Computed values

compound, space group, system, theory, calculated VBM–CBM gap [eV]
Fe₈Sn, I4/mmm, "(001)-oriented surface, 7.1 Å thick", HISS, 0.00
Mn₄GeS₈, F-43m, "(001)-oriented surface, 13.9 Å thick", HSE06 hybrid DFT, 0.00
Co₃PdNi, R3m, "(11-20)-oriented surface, 8.9 Å thick", MGGAC, 0.00
NbAuAl, P-6m2, "(11-20)-oriented surface, 10.9 Å thick", HSE06 hybrid DFT, 0.00